DFT results

an isolated pair of neutral As and Hg atoms, lowest electronic state found by scalar-relativistic r2SCAN => highest occupied one-electron energy level at an internuclear separation of 0.8 Å -2.86 eV, highest occupied one-electron energy level at an internuclear separation of 0.9 Å -5.80 eV, highest occupied one-electron energy level at an internuclear separation of 1 Å -6.13 eV, highest occupied one-electron energy level at an internuclear separation of 1.1 Å -5.79 eV, highest occupied one-electron energy level at an internuclear separation of 1.2 Å -5.55 eV, highest occupied one-electron energy level at an internuclear separation of 1.3 Å -5.37 eV
gaseous WCl3(NH2)⁻, quartet, anion of: amidotrichlorotungsten by ωB97X-D3(BJ) => max. Hirshfeld spin on any one Cl atom 0.14, Hirshfeld spin population ρs(amido) 0.07
gas-phase reaction PhMe → cyclo[C(CH2)CHCHCHCHCH] + H by r2SCAN-D4//PBE0-D3(BJ) => molar enthalpy of reaction at 298 K 352.0 kJ mol⁻¹
Si30C10O55H30 supercell representing OSG (SiCOH) with 1 terminal methyl per 3 Si, reaction Si-CH3 + HCl → Si-Cl + CH4 of one molecule with one Si-CH3 bond, attack at the Si of one SiO3C1 unit, 1.83 Å bond taken as typical, leaving C attached to 3 H and 1 Si at 109°, 111° and 112° to this bond by PBE0-D3(BJ) on r2SCAN+rVV10 geometries (remark: barely checked against measurements; the glass is a bond-switching model; probably about 0.2 eV too low, to judge by coupled cluster on molecules) => transition state energy ETS (referenced to the free gas and pristine glass) 1.85 eV, ETS − E(lowest state of the molecule beside the bond) 2.08 eV
bare Ru(0001), Cl atom (in Cl2Si; bonded to Si) of reacted SiHCl3 (split into Cl2Si (on Ru), H (on Ru) and Cl (on Ru)), coverage 0.99 per nm² by PBEsol ΔSCF on r2SCAN+rVV10 geometries (remark: its lab check passed, but had no case like this; other products may be lower) => Cl 2p3/2 core-level binding energy relative to EF (calibrated against one experimental peak) 198.84 eV
4H-SiC (space group P63mc), Cl on C's site next to a vacancy of C, on the hexagonal site of C and the hexagonal site of C, net spin 0 μB at charge +1 and 1 μB at charge 0 by HSE06 (remark: such energies were too low in their lab check) => vertical emission energy for radiative electron capture at charge state +1 0.15 eV, vertical photoionisation energy for electron release from charge state 0 1.30 eV, vertical PL energy, valence band hole captured by the defect at q = 0 1.85 eV, E_abs for hole photoemission to the valence band from q = +1 (vertical) 2.99 eV
SiH2I2 adsorbed on TiN(111), with a full layer of O in the places of the next N, coverage 1.08 per nm², intact by r2SCAN+rVV10 (remark: an idealized termination) => closest nonbonded contact between adsorbate I and surface Ti 4.19 Å, largest change in iodine-silicon bond length on adsorption 0.003 Å, largest change in silicon-hydrogen bond length on adsorption 0.002 Å
a-HfO2 slab with 6.7 surface OH per nm², reaction O-[C3H9Si]* + HfCp(NMe2)3 → O-Hf(C5H5)(NMe2)2* + [C3H9Si]NMe2 (HfCp(NMe2)3 = (cyclopentadienyl)tris(dimethylamido)hafnium) at a full inhibitor layer of (dimethylamino)trimethylsilane (bound by SiMe3(NMe2) + H* → SiC3H9* + C2H7N; 2.5 per nm²), less one molecule per cell,, 1.19 nm² slab cell, gas phase at 10 Pa by transition-state theory on optB88-vdW//r2SCAN+rVV10 (remark: not checked against measurements; from a constrained structure, not a true saddle; one patch of a glass that a learned potential made; other bonds change too; the true top may be higher; with estimated vibrations) => log10 of the net rate per site in s⁻¹ at 150 °C, for this reaction in the absence of competing ones -14.7, log10 of the net rate per site in s⁻¹ at 250 °C, for this reaction in the absence of competing ones -12.4, log10 of the net rate per site in s⁻¹ at 350 °C, for this reaction in the absence of competing ones -11.2
gaseous CHFCl2⁻, doublet, in loosely held pieces, anion of: dichlorofluoromethane by ωB97X-D3(BJ) => zero-point energy EZP 0.487 eV, lowest harmonic wavenumber ν̃_min 61 cm^-1, maximum harmonic vibrational wavenumber 2921 cm^-1
a-SiO2 slab with 4.1 surface OH per nm², reaction MoCl5 → MoCl4* + Cl*, lateral cell area: 1.45 nm² by r2SCAN+rVV10 (remark: this method missed its lab check on barriers; one patch of a glass that a learned potential made; the slab has a lower form) => activation barrier relative to the adsorbed state 3.03 eV, transition-state energy referenced to the reactants at infinite separation 1.95 eV
2H-AlN, silicon replacing nitrogen, spin magnetic moments of 2 and 3 μB in charge states +3 and +2, respectively by HSE06 (remark: one charge is never the lowest (negative U); the spin is unsure) => ΔQ (+3/+2) 5.67 amu^½ Å, largest atom displacement on changing charge state, +3/+2 0.69 Å
N on O's site in amorphous InGaZnO4 of low density (5.53 g/cm³), at an O site originally bonded to Zn at 1.98 Å, In at 2.15 Å, In at 2.40 Å, In at 2.40 Å by r²SCAN (remark: a learned potential made the glass; not checked against measurements, and a related check on crystals missed; a single hole may be bound too weakly; one site in one model) => effective U parameter (correlation energy) -0.26 eV
formation of the [Si(H2SiO4)(H3SiO4)(OH)2]⁻ anion by H⁺ release from aqueous [Si(H3SiO4)2(OH)2], ligand, in any protonation state: silicate by PBE0-D3(BJ)/SMD//B3LYP-D4 with no outer waters and a literature proton hydration energy (remark: the same calculation in ωB97M-V/SMD missed its lab check; the method's mean absolute error on like measurements is 4.1 log units) => acid dissociation constant (pKa) at 25 °C 8.5
body-centred cubic Mo(110) / S / body-centred cubic Mo(110) stack with S at 3.6 × 10¹⁴ cm⁻², stacking from bottom to top, close-packed rows parallel by r²SCAN (remark: an idealized interface) => net charge per unit area of the S from Bader analysis -3.8 e/nm²
alpha-Al2O3 (space group R-3c, rhombohedral), nitrogen replacing oxygen neighboring nitrogen replacing oxygen, charge +2, spin 1, about C1 symmetry, nucleus: Al with 5 O at 1.84 to 1.97 Å and 1 N at 2.05 Å, 2.05 Å from the atom with the most spin by PBEsol on HSE06 geometries => e²qQ/h of ²⁷Al 4.16 MHz, ∫(ρ↑ − ρ↓) dV over the atom's Voronoi cell 0.036 electrons
wz-AlN with a cation-site Sc concentration of 16.7%, (0001) monodomain film, in-plane biaxial strain +3%, a single quasi-random Al40Sc8N48 configuration by r²SCAN (remark: not checked against measurements) => elastic stiffness constant C11 312 GPa, elastic stiffness constant C12 112 GPa, elastic stiffness constant C13 117 GPa, elastic stiffness constant C33 208 GPa, elastic stiffness constant C44 126 GPa